DFT results

r2SCAN predicts that Cl on the Al site at the metastable θ-CuAl₂(001) (Al-terminated)‖WC-type TaN(0001) (N-terminated) coincidence interface (interfacial solute density of one atom per 1.08 nm², 3:15 surface cells in coincidence at 15°, TaN side strained by 0.1% and -3.7%) (remark: this method missed its lab check; an idealized interface, with no sites tried inside the TaN; the clean interface may be only metastable; may depend strongly on the coverage; a lower structure may exist; the fracture surfaces are metastable; a lower, rearranged form isn't counted; the conductor would break within itself first) has a solute-induced change in the work of separation per solute atom in the Rice-Wang model, solute on the CuAl₂ side after fracture (negative = embrittling) of -2.61 eV and a ΔW_sep/A, solute on the CuAl₂ fracture surface of -0.39 J m-2.

RPBE gives Mo substitution for Si at the (011) TB in MnP-type NiSi (1 solute atom per 0.66 nm²) (remark: not checked against measurements) a Δ(2γ_int) per solute atom in the Rice-Wang model, solute at its most stable site on either fracture surface (negative = embrittling) of -0.48 eV.